Calculations on CSi7 (I-42m, tetragonal) with r²SCAN yield a mean atomic volume of 17.1 A^3/atom.
Calculations on CaScNi2Ga2 (P-3m1, trigonal) with r²SCAN yield a mean atomic volume of 17.8 A^3/atom.
Calculations on BaAg5 (F-43m) with HSE yield a min. optical phonon freq. at Γ (imag. as negative) of 38.74 cm^-1.
With r2SCAN-L, we obtain for Mo2N (P63/mmc, hexagonal) a N(E) within ~0.2 eV of EF of 0.826 states/eV per atom.
Calculations on Mg5Si (P-62m) with r²SCAN (remark: doubtful: two programs disagree under PBEsol) yield an electron-phonon resistivity at 300 K of 15.9 μΩ cm.
With HSE, we obtain for HfIrCuAl (F-43m, cubic) (remark: without LO-TO splitting) a highest phonon wavenumber at q = 0 (without LO–TO splitting) of 255 cm^-1.
With GGA-PBEsol, we obtain for CdMgPt2Al (I-4m2, tetragonal) a N(E) within ~0.2 eV of EF of 0.228 states/eV per atom.
With GGA-PBEsol, we obtain for Ta2TiWSi4 (Pmm2, orthorhombic) a min. optical phonon freq. at Γ (imag. as negative) of 56.74 cm^-1.
Calculations on hexagonal Mn3Ge (under biaxial strain of +1.6% in the (0001) plane) with GGA-PBEsol (remark: without LO-TO splitting) yield a highest phonon wavenumber at q = 0 (without LO–TO splitting) of 314 cm^-1.
Calculations on Mg3CuZn2 (P4/mmm, tetragonal) with GGA-PBEsol yield a compression modulus of 61 GPa.
With MACE-MPA-0 (machine-learned potential), we obtain for InGa2BSb4 (Pm, monoclinic) a mean atomic volume of 28.3 A^3/atom.
Calculations on SrCaCdAsP (Cmc21, orthorhombic) with SevenNet-0+D3(BJ) (machine-learned potential) yield a Voigt–Reuss–Hill shear modulus of 21.65 GPa, a Hill-averaged Young's modulus of 56.48 GPa, a highest Gamma-point phonon wavenumber of the calculated cell of 256.0 cm^-1, a VRH Poisson's ratio of 0.305, a longitudinal sound velocity vl (polycrystalline) of 4.095 km/s and a transverse wave speed cT in a polycrystalline solid of 2.170 km/s.
Calculations on rock-salt AlN (under biaxial strain of -1.2% in the (001) plane) with HSE yield a calculated E_gap of 6.01 eV. In experiments on unstrained AlN (adamantine, P63mc), the band gap is 6.2 eV (300 K).
Calculations on In3BN2P2 (P-4m2, tetragonal) with r²SCAN yield a N(E) within ~0.2 eV of EF of 0.095 states/eV per atom.
Calculations on Sr4SnTe5 (R-3m, rhombohedral) with GGA-PBEsol yield a directionally averaged hole effective mass (harmonic mean) of 0.638 m0, a Voigt–Reuss–Hill shear modulus of 22.05 GPa, a Hill-averaged Young's modulus of 55.29 GPa, a C11 of 64.65 GPa and a C12 of 18.42 GPa.
Calculations on ordered AlAs0.75Sb0.25 (Amm2, orthorhombic) with GGA-PBEsol yield a mean atomic volume of 24.4 A^3/atom.
Calculations on Co2FeAl (Fm-3m, cubic) with optB88-vdW yield a mean atomic volume of 11.5 A^3/atom.
With BLYP, we obtain for PtCuAl2 (Fm-3m) a mean atomic volume of 14.8 A^3/atom.
Calculations on CuGaAl2 (Cmcm, orthorhombic) with SevenNet-l3i5 (machine-learned potential) yield a Voigt–Reuss–Hill shear modulus of 8.60 GPa, a Hill-averaged Young's modulus of 24.86 GPa, a VRH Poisson's ratio of 0.446, a longitudinal sound velocity vl (polycrystalline) of 4.257 km/s, a transverse wave speed cT in a polycrystalline solid of 1.334 km/s and a θD^el of 179.2 K.
Calculations on tetragonal VIr with optB88-vdW yield a formation energy of -0.50 eV/atom.
Calculations on SrPd2Au4 (I4/mmm, tetragonal) with r²SCAN yield a basal-plane ρe-ph at room temperature of 12.02 μΩ cm, a phonon-limited resistivity along the c axis at room temperature of 24.61 μΩ cm, an electron-phonon mass enhancement parameter λ of 0.204 and an electron mean free path λ (300 K) of 17.48 nm.
With optB88-vdW, we obtain for MgZn2O3 (P3m1) (+2% biaxial strain in the (0001) plane) an energy difference ΔE with respect to the unstrained lattice of 6.833 meV per atom and an average of the two in-plane principal stresses (tension taken as positive) of 4.581 GPa.
Calculations on V7Rh (Im-3m, cubic) with MACE-MPA-0 (machine-learned potential) (remark: without LO-TO splitting) yield a highest phonon wavenumber at q = 0 (without LO–TO splitting) of 279 cm^-1.
Calculations on In3Al3P5Sb (Cm, monoclinic) with GGA-PBEsol yield a min. optical phonon freq. at Γ (imag. as negative) of 46.44 cm^-1.
Calculations on AgBC4PN3 (R3m, rhombohedral) with r²SCAN yield a mean atomic volume of 20.4 A^3/atom.
With GGA-PBEsol, we obtain for Ti2MoZr6N3 (C2/m, monoclinic) (-2% [010] uniaxial strain) a min. optical phonon freq. at Γ (imag. as negative) of 80.89 cm^-1.
Calculations on HfWSi (Pnma) with PET-OMat-S (machine-learned potential) (remark: without LO-TO splitting) yield a highest phonon wavenumber at q = 0 (without LO–TO splitting) of 400 cm^-1.
Calculations on Ca2AgInTe4 (I-42m, tetragonal) with PET-MAD-S 1.6+D3(BJ) (machine-learned potential) yield a formation energy of -0.94 eV/atom.
With rVV10, we obtain for HfSnS4 (P3m1, trigonal) (+1.5% [1-100] uniaxial strain) a min. optical phonon freq. at Γ (imag. as negative) of 21.42 cm^-1.
Calculations on Na3OI (Pm-3m, cubic) with r²SCAN yield a formation energy of -1.50 eV/atom.
Calculations on InZrAg (P63/mmc, hexagonal) with r²SCAN yield a mean atomic volume of 20.4 A^3/atom.
Calculations on TaNi2Al (Fm-3m, cubic) (under biaxial strain of +0.5% in the (001) plane) with r2SCAN+rVV10 yield a N(E) within ~0.2 eV of EF of 0.544 states/eV per atom, a Fermi-surface average of vF of 3.851 10⁵ m/s, an energy difference ΔE with respect to the unstrained lattice of 0.311 meV per atom and an average of the two in-plane principal stresses (tension taken as positive) of 0.838 GPa.